DFT results

[r²SCAN] GaB2NAs2 (P3m1): lowest optical phonon at the zone centre (negative if imaginary) = 111.0 cm⁻¹, mean lattice thermal conductivity at 300 K = 119.1 W/(m K), lattice thermal conductivity across the c axis at 300 K = 136.5 W/(m K), lattice thermal conductivity along the c axis at 300 K = 84.33 W/(m K), mean lattice thermal conductivity at 300 K with a single isotope of each element = 132.8 W/(m K)
[PET-OMAD-S (machine-learned potential)] AgAu2TeSe3I (Cm): lowest optical phonon at the zone centre (negative if imaginary) = 12.88 cm⁻¹